Calculated properties

Crystal & Space group & System & Functional & Remark & Result \\
\hline
an isolated pair of neutral He and Mg atoms & - & lowest electronic state found, spin-unrestricted & scalar-relativistic Hartree-Fock & unlike r2SCAN's & N$_{α}$ − N$_{β}$ at R = 0.5 Å 2 \\
clean (100)-oriented TiN surface & - & reaction [C5H7O2]* + Ru(EtCp)2 → EtCp* + [C5H7O2]Ru(EtCp)* (Ru(EtCp)2 = bis(ethylcyclopentadienyl)ruthenium) at a full inhibitor layer of acetylacetone (enol) (bound by Hacac → C5H7O2* + ½ H2; 3.4 per nm²), less one molecule per cell,, 10 Pa gas pressure, 1.78 nm² cell & transition-state theory on r2SCAN+rVV10 & not checked against measurements; a structure isn't fully relaxed; from a constrained structure, not a true saddle; its electronic state is in doubt; the final products' energy is unknown; with estimated vibrations & log10 of the net rate per site in s⁻¹ at 150 °C, for this reaction in the absence of competing ones -48.6; log10 of the net rate per site in s⁻¹ at 250 °C, for this reaction in the absence of competing ones -39.5; log10 of the net rate per site in s⁻¹ at 350 °C, for this reaction in the absence of competing ones -33.3 \\
amorphous In-Ga-Zn oxide (In:Ga:Zn = 1:1:4) & - & Zn atom (with a share of the trapped electrons; neighbours O at 1.94 and 2.06 Å; nearest metal Zn at 2.50 Å; 1.07 Å from the defect) at an O vacancy holding one H (charge -1; as H on metal; the missing O was bonded to 4 Zn; nearest metals Zn at 1.1 Å, Zn at 1.6 Å, Zn at 2.2 Å, Zn at 3.2 Å and Zn at 3.3 Å) & LAK ΔSCF on r2SCAN geometries & not checked against measurements; a learned potential made the glass; metals trap two of the electrons, and in HSE06 such forms are almost never as stable as charge +1; includes a lasting rearrangement of the glass; without the cell's charged background, about 0.2 eV higher per unit of positive charge & E$_{B}$(Zn 2p) − ⟨E$_{B}$(Zn 2p, defect-free film)⟩ 0.37 eV \\
rutile SnO$_{2}$ & - & Au$_{i}$ center & r2SCAN with HSE06 band edges & a lower state may be missing; spin-orbit coupling matters here, and is left out; less sure for a partly filled d or f shell; a charge may not be stable; an unsure finite-size correction; the carriers may be the host's own; the host's gap may be too narrow & (+4/+3) defect level above the top of the valence band 0.22 eV; (+4/+3) defect level below the bottom of the conduction band 2.63 eV \\
cyclo[CCH(O)CH$_{2}$CH$_{2}$CCHCH$_{2}$CH$_{2}$]* + O* → cyclo[CCH(O)CH$_{2}$CH$_{2}$CCHCH$_{2}$CH]* + OH* on Rh(211) & - & - & harmonic transition-state theory on RPBE//rev-vdW-DF2 & - & log10 of the forward rate constant in site⁻¹ s⁻¹ at 200 °C and unit coverages -1.7; log10 of the forward rate constant in site⁻¹ s⁻¹ at 300 °C and unit coverages 0.9; log10 of the forward rate constant in site⁻¹ s⁻¹ at 400 °C and unit coverages 2.8; log10 of the site-normalized backward rate constant in s⁻¹ at unit coverages, 300 °C -4.7 \\
hydroxylated monoclinic HfO2(-111), with 2.3 terminal OH and 2.3 bridging OH per nm² & - & reaction O-H* + Ir(acac)3 → O-Ir(acac)2* + Hacac (first ligand exchange), 1.31 nm² cell & r2SCAN+rVV10 & this method missed its lab check on barriers & maximum uphill energy along the full pathway through desorption, from any state to any later one 3.06 eV \\
free-standing β-Ga$_{2}$O$_{3}$ (010) slab (C2/m phase) with 10 cation layers & - & 10 adsorbed H$_{2}$O per face per 69 Å² surface unit cell, indices based on a 12.2 × 3.0 × 5.8 Å unit cell & LDA on r2SCAN+rVV10 geometries & not checked against measurements; some molecules are loosely bound and turn easily; sensitive to the arrangement of H & magnitude of the vacuum potential step across the slab 0.00 eV \\
Si & - & V$_{Si}$–C$_{Si}$ center, total spin moment of 1 μB in the +1 charge state and 0 μB in the 0 charge state & hybrid DFT (HSE06) & the spin is unsure; may be a broken-symmetry spin state; the carrier changes its orbital on the way; from an extrapolated curve; such barriers missed their lab check, and real ones can be far lower & E$_{b}$,n (classical, CC diagram, q = +1 before capture) 0.88 eV \\
H at an interstitial site in amorphous In-Ga-Zn oxide (In:Ga:Zn = 2:1:2 at. ratio) & - & simulation cell of 161 atoms, sample ID 1, Fermi level at the conduction band bottom, energies vs. ½H$_{2}$ & hybrid DFT (HSE06) & a learned potential made the glass; not checked against measurements & E$_{f}$ at the most stable site (q = +1) -1.06 eV; minimum formation energy across sites in the -1 charge state, excluding non-hydride configurations at -1 1.09 eV \\
In-Ga-Zn oxide (amorphous, 1:3:2 metal atomic ratio) & - & Ga atom (neighbours O at 1.83, 1.85 and 1.90 Å; nearest metal Ga at 3.10 Å; 1.89 Å from the defect) with the most spin in its sphere at an O vacancy (charge +1; the missing O was bonded to 3 Ga; nearest metals Ga at 1.9 Å, Ga at 1.9 Å, Ga at 2.1 Å, Ga at 3.5 Å and Ga at 3.6 Å) & HSE06 on r2SCAN geometries & a learned potential made the glass; this form is never the stable one in HSE06 & s-orbital spin population in the atom's PAW sphere 0.157 electrons; p-orbital spin population in the atom's PAW sphere 0.128 electrons; d-projected spin population within the atomic PAW sphere 0.003 electrons \\
the aqueous oxidation of the Si-Si bond of Si(OH)3-SiH3 (a cluster model of silicon) by H2O2 & - & no further explicit waters, etchant at 1 mol/L, multistep oxidation & ωB97M-V/SMD//B3LYP-D4 & this method missed its lab check & ΔE$_{el}$(separated reactants → reactant complex) -24.1 kJ/mol; electronic energy change from the isolated reactants to the first TS (silicon–oxygen bond formation and hydrogen transfer) 76.4 kJ/mol; electronic energy of the intermediate (IM, adduct) relative to the separated-reactant asymptote 25.8 kJ/mol; electronic energy of the second transition state relative to the separated reactants (Si-O forms, Si-Si breaks, O-O breaks and H transfer) 54.8 kJ/mol; electronic energy of the product complex relative to the isolated reactants -585.1 kJ/mol \\
solution-phase exchange [SiO(OH)$_{3}$]⁻ + C$_{3}$H$_{4}$O$_{4}$ ⇄ [Si(C$_{3}$H$_{2}$O$_{4}$)(OH)$_{3}$]⁻ + H$_{2}$O (solvent: water) & - & ligand, in any protonation state: malonate & LC-ωPBE-D3(BJ)/SMD//B3LYP-D4 with no outer waters & not checked against measurements, and ωB97M-V/SMD's mean absolute error on binding constants is 8.1 log units & log10(K$_{eq}$) at T = 25 °C 6.7 \\
free-standing (111) slab of polar orthorhombic (Pca21) Hf$_{0.5}$Zr$_{0.5}$O$_{2}$ with 5 cation layers & - & c as the polar axis, Hf layers alternating with Zr layers, 45 Å² surface cell with 4 H$_{2}$O added to each side and 1 H⁺ removed from the positive side and placed on the negative side & one-shot HSE06 on r2SCAN+rVV10 orbitals and geometries & not checked against measurements; some molecules are loosely bound and turn easily; sensitive to the arrangement of H & ionisation energy change ΔIE from the bare film (bulk band-edge reference, two-face average) -1.73 eV \\
CaPtAl & Pnma & r2SCAN structure, axes b < a < c & LAK + Boltzmann transport with a constant mean free path & the same calculation in r2SCAN missed its lab check; the mean Hall coefficient's sign depends on the scattering that is assumed; so anisotropic that a polycrystal's value can lie far from the mean & low-field Hall coefficient R$_{0}$ for H ∥ a at T = 295 K 0.481 ×10⁻¹⁰ m³/C; ordinary Hall coefficient R$_{0}$ at 295 K in a weak field parallel to b (negative for electron-like carriers) -4.28 ×10⁻¹⁰ m³/C; 295 K low-field ordinary Hall coefficient (B along c, electrons negative, holes positive) 1.96 ×10⁻¹⁰ m³/C; ordinary ⟨R$_{H}$⟩ (295 K, B → 0, orientation average) -0.612 ×10⁻¹⁰ m³/C \\
bare RuAl(110) & - & surface Ru atom (bonded to 6 Al and 4 Ru, and to O of the adsorbate; 0.1 Å above the adsorbate-free surface's top heavy atom) beside intact adsorbed CO2, coverage 1.00 per nm² & PBEsol ΔSCF on r2SCAN+rVV10 geometries & its lab check passed, but had no case like this; its calibration, in a metal, may not carry over & E$_{B}$(Ru 3d5/2) (E$_{F}$ = 0, calibrated to one experimental line) 278.88 eV \\
oxygen vacancy (V_O) close to the interface between amorphous HfO$_{2}$ and amorphous In$_{3}$GaZn$_{2}$O$_{8}$ & - & 6.6 Å deep in the a-In$_{3}$GaZn$_{2}$O$_{8}$ layer measured from interface 2, bonded to 1 Ga, 1 In and 1 Zn & hybrid DFT (HSE06) & one site in one model; a metastable level; the glass itself may hold the carrier; the defect moves or rebonds away from this site; a nearby site is lower; a lower state of another sort isn't counted; not converged with the cell's size; a lower structure may be missing; this method missed its lab check; includes rebonding & vertical transition level relative to the a-In$_{3}$GaZn$_{2}$O$_{8}$ valence band maximum, q = +1 → +2 0.76 eV; Franck-Condon relaxation energy in charge state +2 after the vertical transition from +1 1.33 eV; ΔQ (+2/+1) 21.9 amu^½ Å \\
Sn(OH)$_{3}$-OSi(OH)$_{3}$ + OH⁻ reaction in water (Sn–O bond breaking, Sn silicate cluster model) & - & hydrolytic pathway, 1 M etchant, 3 added explicit waters & r2SCAN-D4/SMD//B3LYP-D4 & this method missed its lab check; rough, as its top isn't a saddle; the metal has fewer neighbors than in many solids, so may react far more easily than its film; the metal may hold too few waters; ωB97M-V's barriers on metals are below measured ones; forms with a further bridge, which can be much lower, were left out & free energy of activation ΔG$_{act}$ (25 °C, max. rise from reactants or any prior minimum) 33.8 kJ/mol; base-10 logarithm of the per-bond Eyring rate in s⁻¹ at 25 °C and an etchant concentration of 1 mol L⁻¹ 6.9 \\
low-density amorphous InGaZnO$_{4}$ (5.53 g/cm³) & - & O atom (bonded to 3 In at 2.02 to 2.12 Å), pristine, quenched model 8 & DFT (r2SCAN) & such values missed their lab check; a learned potential made the glass & ¹⁷O NMR quadrupolar coupling parameter C_Q 5.19 MHz; η$_{Q}$ 0.33 \\
amorphous indium zinc oxide with an atomic In:Zn ratio of 1:5 & - & Zn atom (bonded to 4 O; 2.85 Å from the defect) at interstitial H (charge -1; as a hydroxyl; nearest metals Zn at 2.3 Å, Zn at 2.3 Å, In at 2.5 Å, Zn at 2.6 Å and Zn at 2.6 Å) & DFT (r2SCAN) & not checked against measurements; a learned potential made the glass; it may ionize in a larger cell; metals trap two of the electrons, and in HSE06 such forms are almost never as stable as charge +1; includes a lasting rearrangement of the glass; without the cell's charged background, about 0.2 eV higher per unit of positive charge; with the core hole its sign may differ & Zn 1s BE shift (initial state only) vs. mean Zn BE of the defect-free film 0.29 eV; initial-state Zn 1s core-level binding energy shift relative to the same atom in the defect-free structure -0.26 eV \\
PH$_{3}$ on fluorinated bixbyite Y$_{2}$O$_{3}$(111) (3.1 bridging F/nm²) & - & adsorbed as the whole molecule, 0.52 per square nanometre & HSE06-D3//r2SCAN+rVV10 & not checked against measurements & adsorption energy (negative if bound) -0.72 eV \\
amorphous Al$_{2}$O$_{3}$ surface bearing 7.2 OH groups per nm² & - & reaction [CH3O3S]* + MoO2Cl2 → Cl* + [CH3O3S]MoO2Cl at a full inhibitor layer of methanesulfonic acid (bound by MeSO3H + OH* → CH3SO3* + H2O; 3.6 per nm²), 10 Pa gas pressure, 1.11 nm² cell & transition-state theory on optB88-vdW//r2SCAN+rVV10 & not checked against measurements; from a constrained structure, not a true saddle; one patch of a glass that a learned potential made; the slab has a lower form; the true top may be higher; with estimated vibrations & log10 of the net rate per site in s⁻¹ at 250 °C, for this reaction in the absence of competing ones -4.3; log10 of the net rate per site in s⁻¹ at 400 °C, for this reaction in the absence of competing ones -2.3; log10 of the net rate per site in s⁻¹ at 550 °C, for this reaction in the absence of competing ones -1.3 \\
α-quartz SiO$_{2}$(0001) surface at a geminal hydroxyl coverage of 9.7 nm⁻² & - & C atom (bonded to H, O and 2 C) of intact adsorbed AlMe2(OiPr), surface coverage 0.70 nm⁻² & PBEsol ΔSCF on r2SCAN+rVV10 geometries & not checked against measurements & ΔBE(C 1s) vs. C bonded to H, O and 2 C in AlMe2(OiPr)(g) -0.37 eV \\
In-Ga-Zn oxide (amorphous, 3:1:2 metal atomic ratio) & - & O atom (bonded to 2 In and 1 Ga; 3.27 Å from the defect) at an O vacancy (charge +2; the missing O was bonded to 3 In and 1 Zn; nearest metals Zn at 1.9 Å, In at 1.9 Å, In at 2.6 Å, In at 2.9 Å and In at 3.0 Å) & DFT (r2SCAN) & such values missed their lab check; a learned potential made the glass & ¹⁷O NMR quadrupolar coupling parameter C_Q 3.68 MHz; η$_{Q}$ 0.13 \\
the reaction HI* → H* + I* on Mo(110) precovered with 10.7 O per nm² & - & 1.12 nm² cell & harmonic transition-state theory on RPBE//rev-vdW-DF2 & the layer has a lower arrangement that the search missed; any barrier to entering the layer is left out; the saddle is mainly another motion than the bond's breaking & decadic logarithm of the reactive sticking coefficient at 300 °C in the absence of blocking by the layer -3.9 \\